Computed values

compound & symmetry & method & remark & energy of formation [eV per atom] \\
\hline
Al$_3$Co$_5$FeSi$_3$ & #44 & TM & doubtful: it includes the strain energy of another functional's geometry & -0.65 \\
NbNi$_2$ & #63 & MACE-MPA-0 (machine-learned potential) & - & -0.26 \\
GaHf$_2$Pd & #225 & HSE06 hybrid DFT & doubtful: it includes the strain energy of another functional's geometry & -0.50 \\
C$_2$Co$_4$LaNi$_2$Sc & #139 & r2SCAN+rVV10 & - & -0.02 \\